{"compound": "H_i in a-In-W-O (In:W = 5:1)", "system": "simulation cell of 165 atoms, sample ID 6", "method": "HISS + transition-state theory with r2SCAN prefactors", "remark": "a learned potential made the glass; the activation energy is too high, to judge by measurements on In-Ga-Zn oxides", "activation energy of the defect's diffusivity at charge +1, 100 to 400 °C [eV]": 1.71, "Arrhenius pre-exponential of the diffusivity as log10(D0 in cm²/s), q = +1, T = 100–400 °C": 0.2}
{"compound": "H_i in a-Sn-Zn-O (Sn:Zn = 1:2)", "system": "simulation cell of 154 atoms, sample ID 6", "method": "HSE06 (relaxed in HSE06) + transition-state theory with r2SCAN prefactors", "remark": "a learned potential made the glass; the activation energy is too high, to judge by measurements on In-Ga-Zn oxides; the highest saddle's energy is only estimated", "activation energy of the defect's diffusivity at charge +1, 100 to 400 °C [eV]": 1.17, "Arrhenius pre-exponential of the diffusivity as log10(D0 in cm²/s), q = +1, T = 100–400 °C": -1.0}